crystal, symmetry, case, functional, result
wurtzite GaN, -, "Si–Fe complex (Si_Ga–Fe_Ga), charge +1, spin 5/2, about C1 symmetry, nucleus: Ga with 4 N at 1.95 Å, 3.2 Å from the atom with the most spin", hybrid DFT (HSE06), quadrupole coupling eQVzz/h of ⁶⁹Ga -2.06 MHz; field-gradient asymmetry η 0.63; net spin on the atom (in its Voronoi cell) 0.010 electrons; net s spin on the atom (in its PAW sphere) 0.002 electrons; net p spin on the atom (in its PAW sphere) 0.005 electrons; net d spin on the atom (in its PAW sphere) 0.004 electrons
α-Al2O3, R-3c, "Cu–Ga complex (Cu_i–Ga_Al), charge +2, spin 1/2, about C1 symmetry, nucleus: Ga with 6 O at 1.86 to 2.17 Å, part of the defect, 3.76 Å from the atom with the most spin", DD-PBE0 on HSE06 geometries, quadrupole coupling eQVzz/h of ⁶⁹Ga 15.6 MHz; net spin on the atom (in its Voronoi cell) 0.002 electrons
beta-Ga2O3, C2/m, "Be on Ga's site next to Cl on O's site, charge +1, spin 1/2, on the Ga site with 4 O at a mean 1.84 Å and the O site with 3 Ga at a mean 1.91 Å, about C1 symmetry, nucleus: Ga with 4 O at 1.81 to 1.89 Å, 3.16 Å from the atom with the most spin", DD-PBE0 on HSE06 geometries, quadrupole coupling eQVzz/h of ⁶⁹Ga 25.0 MHz; net spin on the atom (in its Voronoi cell) -0.003 electrons